## Mo2RuAl in Immm
r2SCAN meta-GGA results
worst-axis ρ_0λ: 17.1 ×10⁻¹⁶ Ω m²

## monoclinic BaIn4 in C2/m
r2SCAN meta-GGA results
worst-axis ρ_0λ: 48.9 ×10⁻¹⁶ Ω m²